RPBE//rev-vdW-DF2 run on dissociation of adsorbed CH2CNHC into adsorbed CH2CNC and H on Ru(0001) (remark: not checked against measurements) finished: energy change of the surface reaction, each species adsorbed on its own = 0.02 eV
rev-vdW-DF2 run on CoCl2* + SiI3* → CoCl* + SiClI3* step on the (100) surface of CoSi with mixed Co/Si termination (remark: this method puts whole depositions too far uphill; an adsorbate has partly split) finished: energy change of the surface reaction, each species adsorbed on its own = 0.65 eV
r2SCAN+rVV10//rev-vdW-DF2 run on reaction Rh(CH2CHCH2)* → Rh* + CH2CHCH2* on Al/Rh-terminated RhAl(110) (remark: this method puts whole depositions too far uphill) finished: energy change of the surface reaction, each species adsorbed on its own = 0.32 eV
rev-vdW-DF2 on r2SCAN+rVV10 geometries run on amorphous Hf2Si2O5N2, reaction Hf-N + HF → Hf-F + H-N of one molecule with one Hf-N bond, at one 2.21 Å bond picked as typical, with the attacked Hf bonded to 5 O and 1 N, and the leaving N to 1 Si and 3 Hf at angles of 99°, 104° and 120° to the bond (remark: the same calculation in r2SCAN+rVV10 missed its lab check on reaction energies; a learned potential made the glass; other bonds change too; the search is unsure in glasses with a metal; the molecule splits at another bond first; the attacked bond doesn't fully break) finished: reaction energy ΔE referenced to the isolated molecule and the bare glass, negative if favorable = -0.42 eV
optB88-vdW//rev-vdW-DF2 run on CH2OH* dissociation into CH2* and OH* on the N/Ti-terminated TiN(100) surface (remark: not checked against measurements) finished: energy change of the surface reaction, each species adsorbed on its own = -0.21 eV
optB88-vdW//rev-vdW-DF2 run on the reaction cyclo[C(CCH)CCHCHCH]* → cyclo[C(CC)CCHCHCH]* + H* on Al/Ni-terminated NiAl(110) (remark: not checked against measurements) finished: energy change of the surface reaction, each species adsorbed on its own = 0.25 eV
r2SCAN+rVV10 run on hydroxylated tetragonal SrTiO3(001), SrO-ended, with 3.3 OH that bridge two Sr and 3.3 lattice OH per nm², etch step *Sr + *OH + HCl(g) → *Sr-Cl + H2O(g) (HCl turning OH into H2O, with its Cl going to Sr), 1.21 nm^2 surface supercell (remark: not checked against measurements; the surface is metastable, as it has a lower form) finished: energy change of reaction, separated reactants to products after desorption = -0.51 eV, reaction energy ΔE = E(separated products) − E(separated reactants), best site found = -1.12 eV, reaction energy to the adsorbed products, referenced to the separated reactants, excluding desorption = -1.74 eV
rev-vdW-DF2 run on reaction Hacac* → acac* + H* on Al-terminated θ-CuAl2(001), Hacac: acetylacetone (enol), acac: acetylacetonate (remark: not checked against measurements; the surface itself rearranges) finished: energy change of the surface reaction, each species adsorbed on its own = -0.84 eV
optB88-vdW//r2SCAN+rVV10 run on dehydrated surface of amorphous SiO2 bearing strained, exposed Si centers and 1.4 free OH groups per square nanometer, reaction HfCl4 → HfCl3* + Cl* at a full inhibitor layer of butanethiol (bound by BuSH → C4H9S* + H*; 0.7 per nm²), simulation cell cross-section 1.45 nm² (remark: not checked against measurements; one patch of a glass that a learned potential made; the slab has a lower form) finished: ΔE_rxn (separated reactants → adsorbed products) = -1.08 eV
r2SCAN+rVV10//rev-vdW-DF2 run on splitting of adsorbed TiBr into titanium and bromine adatoms on the aluminum-terminated (110) face of gamma-phase TiAl (remark: this method puts whole depositions too far uphill; the energy of spin polarization is rev-vdW-DF2's; the slab's lower magnetic state isn't used) finished: energy change of the surface reaction, each species adsorbed on its own = 0.97 eV
optB88-vdW//rev-vdW-DF2 run on reaction MoH2Cp2* → MoH2(cyclo[CCHCHCHCH])(Cp)* + H* on Mo(321) (remark: this method puts whole depositions too far uphill) finished: energy change of the surface reaction, each species adsorbed on its own = -1.28 eV
r2SCAN+rVV10//rev-vdW-DF2 run on CH2C* dissociation into CH2* and C* on the Al-terminated Al3Ti(110) surface (remark: not checked against measurements) finished: energy change of the surface reaction, each species adsorbed on its own = 0.62 eV
RPBE//rev-vdW-DF2 run on ScCp2Cl dechlorination (ScCp2Cl* + Al(CH3)2* → ScCp2* + Al(CH3)2Cl*) over Al/Sc-terminated Al3Sc(111) (remark: this method puts whole depositions too far uphill) finished: energy change of the surface reaction, each species adsorbed on its own = 0.52 eV
optB88-vdW//rev-vdW-DF2 run on H2* + Cl* → HCl* + H* on tetragonal WSi2 (112), Si-terminated surface (remark: not checked against measurements) finished: energy change of the surface reaction, each species adsorbed on its own = 0.79 eV
RPBE//rev-vdW-DF2 run on SiClI2(ads) → SiClI(ads) + I(ads) on Si-terminated CoSi2(111) (remark: not checked against measurements) finished: energy change of the surface reaction, each species adsorbed on its own = -0.43 eV
r2SCAN+rVV10//rev-vdW-DF2 run on CH3NHC* ⟶ CH3NC* + H* at the Si-terminated (011) facet of RhSi (MnP structure type, lattice constants b < a < c) (remark: not checked against measurements) finished: energy change of the surface reaction, each species adsorbed on its own = -0.01 eV